DFT results

We ran r²SCAN+rVV10 on hexagonal HgSnSeTe (P63mc) and found that its a-axis length is 4.267 angstrom, its c-axis length is 16.81 angstrom, its mass density is 6.589 g/cm³, its nearest-neighbor distance averaged over all atoms is 2.757 angstrom, its minimum distance from Hg to its nearest neighbors is 2.618 angstrom and its maximum distance from Hg to its first-shell neighbors is 2.865 angstrom.

When orthorhombic GeSi4 (Imm2) is calculated with r²SCAN, the a-axis length is 3.876 angstrom, the lattice parameter b is 19.37 angstrom, the c-axis length is 5.479 angstrom, the mass density is 2.986 g/cm³ and the nearest-neighbor distance averaged over all atoms is 2.362 angstrom.